First-principles data

According to rev-vdW-DF2, boron antimonide [No. 42] (remark: doubtful) has a lattice constant b of 7.843 Å.